MgY3O (R-3m), Ca substituting for Mg, 1 in 7 / r2SCAN+SOC / density of states within about 0.4 eV of the Fermi energy: 0.732 states/eV per atom
Co2Ni3Al2 (C2/m), (001) surface, 11.2 Å film / WC / calculated bandgap energy: 0.0 eV
wurtz-stannite Cu2HgSiS4, titanium substituting for mercury, 1 in 4 / DFT (r2SCAN) / a: 7.611 Å / b lattice parameter: 6.432 Å / cell length c: 6.238 Å / average nearest-neighbor distance at the 4-coordinate dopant site: 2.487 Å / relative variation of the volume per atom: -0.654 %
monoclinic KOsOCl4 (C2/m), freestanding sheet, 1 layer / r2SCAN+D3(BJ) (remark: doubtful) / magnetization M: 0.1 Bohr magnetons per atom
hexagonal Hf6PtAl2 (P-62m), cadmium substituting for aluminum, 1 in 6 / WC / density of states within about 0.4 eV of the Fermi energy: 0.938 states/eV per atom
NaAlSe2 (C2/c), (010) surface, 13.2 Å film / hybrid DFT (HSE06) / electron affinity (EA): 2.8 eV
Y3Ni2CuAl3, (10-10) surface slab, about 12 Å thick (on the ordered crystal's own axes) / DFT (r2SCAN) / E_vac − E_F: 3.0 eV
Ca3La4, (101) surface slab, about 11 Å thick ({771} on the underlying cubic axes), with Sr for the outermost Ca / DFT (r2SCAN) / E_vac − E_F: 2.8 eV
anti-Ruddlesden–Popper Ca4Bi2O, selenium substituting for bismuth, 1 in 10 / PET-MAD-S 1.6+D3(BJ) (machine-learned potential) / substitution energy: -1.6 eV
hexagonal Hf3Ti3Ge2Si (P-62m) / DFT (r2SCAN) / formation energy per atom: -0.8 eV per atom
monoclinic Sr2PbSnO6 (P2_1/c) / r2SCAN+rVV10 / electron effective mass: 0.48 m_0
tetragonal ZrNi8 (I4/mmm) / DFT-PBEsol / formation energy per atom: -0.2 eV per atom
triclinic Rb2Sr4Bi2O9F (P1), close pair / SevenNet-0 (machine-learned potential) (remark: doubtful: the cells may differ in a second way, such as a distortion that only some of them made, so their differences needn't come from the stated change) / defect–defect interaction energy (negative if attractive): -0.793 eV
trigonal IrSn (P-3m1), silicon substituting for tin, 1 in 18 / r2SCAN+D3(BJ)+SOC / density of states within about 0.4 eV of the Fermi energy: 0.410 states/eV per atom
Hf2NiGe2 (C2/m), (010) surface, 5.9 Å film / hybrid DFT (HSE06) / calculated bandgap energy: 0.0 eV
trigonal BaMgAsH (P3m1), (11-20)-oriented surface, 6.8 Å film / DFT (r2SCAN) / calculated direct band gap: 2.010 eV
tetragonal ZrAg2 (I4/mmm), (100)-oriented surface, 8.8 Å film / WC / density of states within about 0.2 eV of the Fermi energy: 0.760 states/eV per atom
YPdAl (Pnma), (001) surface, 15.3 Å film / MS1 / E_vac − E_F: 3.2 eV
BaAg2BSe4 (I-42m), (100) surface, 6.8 Å film / hybrid DFT (HSE06) / calculated bandgap energy: 0.0 eV
tellurantimony (diantimony tritelluride), chromium substituting for antimony, 1 in 14 / M05-2X / calculated largest gap near E_F: 2.099 eV / calculated E_gap (HOMO-LUMO): 2.099 eV / net magnetic moment of the simulation cell (spin only): 3 μB / maximum local spin moment: 3.574 μB [measured: undoped Sb2Te3 (tetradymite, R-3m): band gap 0.3 eV (298 K)]
orthorhombic Ca2CdAsBi (Cmc2_1), (100)-oriented surface, 4.5 Å film / DFT (LDA) (remark: doubtful: it includes the strain energy of another functional's geometry) / surface energy: 0.7 J/m²
trigonal PtPbAsO6 (P312), neutral lead self-interstitial, 27-atom cell, from the pure elements / DFT (r2SCAN) / formation enthalpy: 0.8 eV
Mo3PtSeS3Te4 (R3m) / MVS / density of states within about 0.4 eV of the Fermi energy: 0.292 states/eV per atom
rhombohedral Ti4WC4N (R-3m), phosphorus substituting for nitrogen, 1 in 4 / DFT (r2SCAN) / a: 3.078 Å / cell length c: 37.70 Å / average nearest-neighbor distance at the 6-coordinate dopant site: 2.308 Å / relative variation of the volume per atom: 2.774 %
hexagonal Hf2CSb (P6_3/mmc), neutral hafnium-on-antimony antisite, 32-atom cell / DFT (r2SCAN) / density of states within about 0.4 eV of the Fermi energy: 0.503 states/eV per atom
rhombohedral PdNiCu2 (R-3m), (10-10)-oriented surface, 5.2 Å film / DFT-PBEsol / magnetization M: 0.1 Bohr magnetons per atom
cubic ScNiSn (F-43m), (110)-oriented surface, 10.8 Å film / DFT-PBEsol / E_vac − E_F: 3.9 eV
orthorhombic Nb4Mn3Fe (Pmmm), neutral niobium vacancy defect (next to 8 Mn), 32-atom cell, from the pure elements / DFT (r2SCAN) (remark: doubtful) / formation enthalpy: 4.1 eV
trigonal niobium diboride (P-3m1) / OFR2 / density of states within about 0.4 eV of the Fermi energy: 0.349 states/eV per atom
Ti2Sn (P63/mmc), Pd substituting for Sn, 25% Pd / WC / density of states within about 0.4 eV of the Fermi energy: 1.209 states/eV per atom
tetragonal CaIrGa3 (I4mm) / PET-MAD-S 1.6 (machine-learned potential) / K_0: 71 GPa
monoclinic Ca3HfSn2N6 (C2/m) / DFT (r2SCAN) / hole eff. mass (directional harmonic avg.): 0.581 m_0 / VRH shear modulus G: 108.8 GPa / Hill Young's modulus E_H: 267.4 GPa / mixing enthalpy with respect to R-3m CaHfN2 and R-3m CaSnN2: 51.25 meV/atom / Poisson's ratio ν_H in the Hill approximation: 0.229 / longitudinal sound speed in the polycrystalline material: 6.881 km s⁻¹